Calculated properties

With r2SCAN meta-GGA, we obtain for intermetallic Ni2Pt8Au (space group C2/m) a net spin moment of 0.4 μB/atom.

Calculations on CaSiN2 (space group Pbca) with r2SCAN meta-GGA yield a K/G of 1.61, a longitudinal acoustic velocity of 8.99 km/s, a shear wave velocity of 5.24 km/s, an average elastic wave velocity vm of 5.81 km/s, a characteristic Debye temperature Θ of 755 K and an amorphous limit of the lattice thermal conductivity of 2.1 W/m-K.

Calculations on Y2MgC (space group P63/mmc) with r2SCAN meta-GGA yield a single-crystal elastic constant C11 of 122 GPa, a single-crystal elastic constant C12 of 40.2 GPa, a single-crystal elastic constant C13 of 17.2 GPa, a single-crystal elastic constant C33 of 99.8 GPa and a single-crystal elastic constant C44 of 15.8 GPa.

With r2SCAN meta-GGA, we obtain for the neodymium iridium boride NdIr2B2 (space group Fddd) a rigidity modulus of 56.9 GPa, a Young's modulus of 156 GPa, a negative ratio of transverse to axial strain of 0.37, a theoretical density of 12.2 g/cc, a bulk modulus −V(∂P/∂V) of 204 GPa and a Ranganathan–Ostoja-Starzewski anisotropy index of 1.9.

With r2SCAN meta-GGA, we obtain for GdSc(BO3)2 (space group R-3) a magnetic moment at the Gd site of 6.88 μ_B.

Calculations on ZnPt(CN)4 (zinc platinocyanide) (space group P4_2/mcm) with r2SCAN meta-GGA yield a nearest-neighbour C–N distance of 1.16 angstrom, a nearest-neighbour Zn–N distance of 1.95 angstrom and a nearest-neighbour Pt–C distance of 1.97 angstrom.

With r²SCAN+rVV10, we obtain for C16H15ClN2O6 (space group P-1) a 2p-projected electron count per C site in the occupied bands of 2.7, an occupied C 2p band center relative to the valence band maximum of -5.11 eV, a 1s-projected electron count per H site in the occupied bands of 0.7, an occupied H 1s band center relative to the valence band maximum of -5.95 eV, a 2p-projected electron count per O site in the occupied bands of 4.5 and an occupied O 2p band center relative to the valence band maximum of -4.07 eV.

Calculations on the europium nickel sulfide EuNi6S8 (space group R-3) with r2SCAN meta-GGA yield a sulfur 3p band centre (filled states only, Fermi level at zero) of -4.44 eV.

With r2SCAN meta-GGA, we obtain for intermetallic MgAu2Ga3 (space group Immm) a volume of 18 Å3/atom.

Calculations on RbFeSe2O7 (space group R-3m) with r²SCAN+U shifted to the HSE06 gap yield a refractive index for 589 nm light polarised normal to the c axis of 1.88 and a c-axis refractive index at 589 nm of 1.75.

With r2SCAN meta-GGA, we obtain for the scandium nickel silicide Sc3NiSi2 (space group Pnma) (remark: metallic, and in good metals electrons carry most of the heat) a K/G of 1.71, a longitudinal acoustic velocity of 6.74 km/s, a shear wave velocity of 3.86 km/s, an average elastic wave velocity vm of 4.29 km/s, a characteristic Debye temperature Θ of 487 K and an amorphous limit of the lattice thermal conductivity of 1.2 W/m-K.

With r2SCAN meta-GGA, we obtain for intermetallic LiYPb2 (space group P4/mmm) a ħω_p (intraband, unscreened) of 5.34 eV, an unscreened plasma energy (minimum over polarisation directions) of 4.57 eV, a first (lowest) plasmon energy of 12.73 eV, a plasmonic quality factor −ε1/ε2 at 633 nm of 0.72, a solar absorptance of an opaque sample of 33 % and a daylight transmittance of a 10 nm film of 33 %.

Calculations on YNi4 (space group C2/m) with r2SCAN meta-GGA yield a worst-axis ρ0λ of 18.0 ×10⁻¹⁶ Ω m² and a degree of transport spin polarisation of 17 %.

With r2SCAN meta-GGA, we obtain for Ti3CoZn2 (space group P4/mmm) a nearest-neighbour Ti–Co distance of 2.59 angstrom and a nearest-neighbour Ti–Zn distance of 2.71 angstrom.

Calculations on Nb2ZnAl3 (space group P63/mmc) with r2SCAN meta-GGA (remark: metallic, and in good metals electrons carry most of the heat) yield a K/G of 1.38, a longitudinal acoustic velocity of 7.12 km/s, a shear wave velocity of 4.33 km/s, an average elastic wave velocity vm of 4.78 km/s, a characteristic Debye temperature Θ of 572 K and an amorphous limit of the lattice thermal conductivity of 1.4 W/m-K.

With r2SCAN meta-GGA, we obtain for intermetallic Hf2MnRh (space group Fm-3m) a ħω_p (intraband, unscreened) of 2.56 eV, a first (lowest) plasmon energy of 13.76 eV, a solar absorptance of an opaque sample of 44 %, a daylight transmittance of a 10 nm film of 21 % and an avg. Im ε_inter for λ from 800 to 2500 nm of 38.

With r²SCAN+U, we obtain for the magnesium scandium uranium oxide Mg2ScUO6 (space group R3) a 3d-projected electron count per Sc site in the occupied bands of 1.2, an occupied Sc 3d band center relative to the valence band maximum of -3.55 eV, a 6d-projected electron count per U site in the occupied bands of 1.6, an occupied U 6d band center relative to the valence band maximum of -4.29 eV, a 5f-projected electron count per U site in the occupied bands of 2.6 and an occupied U 5f band center relative to the valence band maximum of -1.61 eV.

Calculations on intermetallic Ti2Al (space group Cmcm) with r2SCAN meta-GGA yield a single-crystal elastic constant C44 of 57.5 GPa, a single-crystal elastic constant C55 of 81.1 GPa and a single-crystal elastic constant C66 of 72.3 GPa.

With r2SCAN meta-GGA, we obtain for ordered BaMg2Ga1.5Al0.5 (space group P-4m2) a nearest-neighbour Mg–Ga distance of 2.79 angstrom, a nearest-neighbour Mg–Al distance of 2.83 angstrom and a nearest-neighbour Ba–Mg distance of 3.62 angstrom.

Calculations on HfGeTe (space group P4/nmm) with r2SCAN meta-GGA yield a real dielectric function ε1(633 nm) of 10 and an imaginary part of the dielectric function at 633 nm of 7.0.

With r2SCAN meta-GGA, we obtain for intermetallic YPd2Ga2 (space group I4/mmm) a calculated electronic band gap of 0.0 eV.

With r2SCAN meta-GGA, we obtain for the copper gold germanide Cu14AuGe (space group Amm2) a g(EF) of 0.33 per eV per atom.

With r²SCAN+rVV10, we obtain for GaTeS3 (space group P2_1/c) an effective mass of holes in the [101] direction of 0.092 m0, a hole eff. mass (b direction) of 2.8 m0 and an effective mass of holes in the [10−1] direction of 5.9 m0.

Calculations on C4H6NiO6 (space group P2_1/c) with r²SCAN+U+rVV10 shifted to the HSE06 gap yield a refractive index along the a axis at 589 nm of 1.63, a refractive index nb at 589 nm of 1.65 and a refractive index along c* at a wavelength of 589 nm of 1.68.

With r2SCAN meta-GGA, we obtain for intermetallic Pd5Pt6Cu (space group Immm) a reflectance at 450 nm of 69 %, a reflectance at 550 nm of 74 %, a reflectance at 633 nm of 77 % and a reflectance at 650 nm of 77 %.

Calculations on C20H24N2O10 (space group P-1) with r²SCAN+rVV10 yield a single-crystal elastic constant C44 of 9.9 GPa, a single-crystal elastic constant C55 of 13.1 GPa, a single-crystal elastic constant C66 of 23.2 GPa, a single-crystal elastic constant C14 of -4.3 GPa, a single-crystal elastic constant C15 of -6.5 GPa and a single-crystal elastic constant C16 of 25.2 GPa.

With r2SCAN meta-GGA, we obtain for the calcium zinc silicide Ca2Zn5Si3 (space group P4mm) a ħω_p (intraband, unscreened) of 4.33 eV, an unscreened plasma energy (minimum over polarisation directions) of 2.18 eV, a first (lowest) plasmon energy of 13.96 eV, a solar absorptance of an opaque sample of 47 %, a daylight transmittance of a 10 nm film of 25 % and an energy width ΔE of the hyperbolic window of 0.51 eV.

With r2SCAN meta-GGA, we obtain for Cs3Na2ScF9 (space group P-3m1) a scandium 3d density of states at the Fermi energy per eV per scandium atom of 0.001 and a fluorine 2p density of states at the Fermi energy per eV per fluorine atom of 0.57.

Calculations on the gold iridium sulfide AuIrS2 (space group R-3m) with r2SCAN meta-GGA yield a calculated min. direct gap (incl. SOC) of 1.66 eV.

Calculations on CsCo2RhCl8 (space group R-3) with r²SCAN+U+rVV10 yield a magnetization of 0.24 T.

With HSE06 hybrid DFT, we obtain for AcAsO3 (space group P21/m) a calculated lowest direct bandgap of 4.24 eV, a calculated band-gap energy (incl. SOC) of 4.23 eV and a calculated min. direct gap (incl. SOC) of 4.23 eV.

With r²SCAN+U, we obtain for Sr2CuAs2O8 (space group C2/m) a 2p-projected electron count per O site in the occupied bands of 5.1 and an occupied O 2p band center relative to the valence band maximum of -2.27 eV.